First-principles data

Crystal	Symmetry	System	Functional	Remark	Result
α-aluminum oxide	R-3c	defect pair of an oxygen vacancy and an oxygen vacancy, N↑ − N↓ equivalent to 0 μB at q = +2 and 1 μB at q = +1	DD-r2SCAN	such values missed their lab check	emission width at 0 K (electron capture at charge +2) 0.69 eV; emission width at 0 K (hole capture at charge +1) 0.69 eV
monoclinic zirconium dioxide	-	platinum incorporated on the zirconium sublattice, total spin moment of 1 μB in the -1 charge state and 0 μB in the -2 charge state, with a metastable structure in the -2 charge state	HISS	one charge is never the lowest (negative U); the host also self-traps holes; such values missed their lab check	emission width at 0 K (hole capture at charge -2) 0.55 eV